r2SCAN+rVV10 run on NaCaTaSe2S2 in Pnma, orthorhombic finished: computed Kane parameter Ep for the transition across the lowest direct bandgap = 0.46 eV
r2SCAN+rVV10 run on Rb2TaNbN4 in I-4, tetragonal finished: computed Kane parameter Ep for the transition across the lowest direct bandgap = 2.27 eV